{"compound": "Nb8Ni2GaSi", "space_group": "P422, No. 89", "method": "PET-OMat-S (machine-learned potential)", "Hill-averaged shear modulus G_H [GPa]": 79.26, "Young's modulus E in the Hill approximation [GPa]": 206.9, "elastic stiffness constant C11 [GPa]": 266.6, "elastic stiffness constant C12 [GPa]": 133.1, "elastic stiffness constant C13 [GPa]": 130.4, "elastic stiffness constant C33 [GPa]": 269.8}
{"compound": "GeSi3O8", "space_group": "C2/m, No. 12", "system": "+0.5% biaxial strain in the (100) plane", "method": "rigid-ion Morse (force field)", "strain energy [meV/atom]": 0.806, "average in-plane normal stress (+ tensile, − compressive) [GPa]": 2.975}
{"compound": "Cd2ZnS2Se", "space_group": "I-4m2, No. 119", "system": "+0.5% biaxial strain in the (001) plane", "method": "WC", "volume per atom [Å³/atom]": 23.8}
{"compound": "Co3NiGeSi3", "space_group": "Pm", "method": "GGA-PBEsol", "volume per atom [Å³/atom]": 11.8}
{"compound": "cubic monostrontium ruthenate", "space_group": "Pm-3m, No. 221", "method": "GGA-PBE", "net spin moment [μ_B/atom]": 0.33, "lab value": "SrRuO3 (orthorhombic perovskite, Pnma): saturation moment per atom = 0.28 μB"}
{"compound": "Ag2TaNbO6", "space_group": "R3, No. 146", "system": "+0.8% biaxial strain in the (11-20) plane", "method": "CHGNet 0.3.0 (machine-learned potential)", "strain energy [meV/atom]": 0.755, "average in-plane normal stress (+ tensile, − compressive) [GPa]": 1.163}
{"compound": "LaCoGa4", "space_group": "Pmma, No. 51", "method": "GGA-PBE", "volume per atom [Å³/atom]": 18.3}
{"compound": "InAl2AsSb2", "space_group": "P3m1, No. 156", "method": "GGA-PBE", "volume per atom [Å³/atom]": 29.7}